r2SCAN gives a (11-20) film of LaYO2 (about 13 Å thick (on the ordered crystal's own axes), with Sc for the outermost La) a work function of 2.6 eV.
r²SCAN+D4 gives a neutral P interstitial in Ga4PAsSb2 in Amm2 (32-atom cell, from the pure elements) a defect formation energy of 2.2 eV.
r2SCAN gives Au4Bi4O4Se3S in Imm2 a volume of 19 Å³/atom.
PBEsol predicts that a (11-20)-oriented surface of Rb2LiRhBr6 in P-3m1 (slab thickness = 10.9 Å) has an electron affinity of 4.5 eV.
MEAM (force field) gives Co2Al in Cmmm (remark: doubtful: it relaxed to a cell whose proportions differ from the given one's by over 8%) a volume of 12 Å³/atom.
r2SCAN gives Te substituting for S (next to 4 Cd) in Cd4HgS2Se3 in P1 (1 in 6) a lattice constant a of 4.305 Å, a lattice constant b of 6.079 Å, a lattice constant c of 11.38 Å, a mean distance from the doped site to its 4 nearest neighbours of 2.797 Å and a change in volume per atom of 2.242 %.
vdW-DF2 predicts that Sr2Mg6Sn3 in P-62m has a calculated band gap of 0.0 eV.
LDA predicts that a (11-20)-oriented surface of Mg4Ag3Sn in R-3m (slab thickness = 7.1 Å) has a density of states within about 0.2 eV of the Fermi level of 0.286 states/eV per atom.
PBEsol+DMFT predicts that Mn3Sn in P63/mmc has a calculated band gap of 0.0 eV.
MACE-MPA-0 (machine-learned potential) predicts that LaCoPbGeSi in Imm2 has an elastic Debye temperature of 178.4 K.
r2SCAN predicts that BaPdInGa in R3m has a lattice constant a of 4.514 Å, a lattice constant c of 18.36 Å, a density of 6.587 g/cm³, a mean distance to the nearest neighbour of 2.891 Å and a shortest distance between two atoms of 2.613 Å.
PBEsol gives NbTi5Si6 in Immm a density of states within about 0.4 eV of the Fermi level of 0.595 states/eV per atom.
r²SCAN-L predicts that La4AgAl in P4/mmm has a calculated band gap of 0.0 eV.
PBEsol+SOC gives the (110) surface of ScZrRuFe in F-43m (4.5 Å film) a density of states within about 0.2 eV of the Fermi level of 1.577 states/eV per atom, a largest spin moment on one atom of 1.888 μB and a largest orbital moment on one atom, in size of 0.097 μB.
HSE06 gives a neutral Zn vacancy (V_Zn) (site 1 of 3) in Sr4PdZn3 in Pmm2 (32-atom cell, μi = μi(pure element)) (remark: doubtful: it includes the strain energy of another functional's geometry) a defect formation energy of 0.6 eV.
HSE06 gives a (010)-oriented surface of cobalt sulfarsenide (CoAsS) in Pmn21 (slab thickness = 18.1 Å) a work function of 4.7 eV.
LDA predicts that a (10-10)-oriented surface of PdFeTe2 in P-3m1 (slab thickness = 10.3 Å) has a calculated band gap of 0.0 eV.
PBEsol predicts that a (11-20)-oriented surface of Mg2B in P-3m1 (slab thickness = 6.3 Å) has a work function of 3.7 eV.
BEEF-vdW gives Mg2GaAl2InO8 in Cm an onset of strong absorption (10 per μm) of 4.412 eV, a reflectance at 589 nm of 9.646 %, a refractive index at 589 nm of 1.901, an extinction coefficient at 589 nm of 0.000, a refractive index at 193 nm of 2.076 and an extinction coefficient at 193 nm of 0.424.
r2SCAN gives Ag substituting for In (Ag_In) (site 2 of 2) in indium antimonide-IV in Cmcm (on 1 of 12 sublattice sites) (remark: doubtful: this method may have relaxed the cell to another structure than the given one) a substitution energy of 0.6 eV.
PBEsol predicts that CaCu3Si3GeO12 in R-3 has an energy of formation of -1.9 eV/atom.
r2SCAN predicts that Pt4BiSb3As4 in R3 has a density of 11.02 g/cm³, a mean distance to the nearest neighbour of 2.574 Å, a lattice constant a of 8.942 Å, a lattice constant c of 10.80 Å, a mean distance from Sb to its 4 nearest neighbours of 2.658 Å and a mean distance from Bi to its 4 nearest neighbours of 2.719 Å.
r²SCAN+rVV10 predicts that SnIr2O6 in C2/m has a density of states within about 0.4 eV of the Fermi level of 0.551 states/eV per atom.
PBEsol gives Mg2SnO4 in Pbam an energy of formation of -2.3 eV/atom.